DFT results

## SiH3N(CH3)2 adsorbed on W(110)
rev-vdW-DF2 results
zero-point energy change on adsorption: 0.01 eV
net Bader charge on the adsorbate: -0.60 e
work function change on adsorption (one adsorbate per 1.14 nm²): -0.70 eV
highest harmonic wavenumber of the adsorbate: 2999 cm-1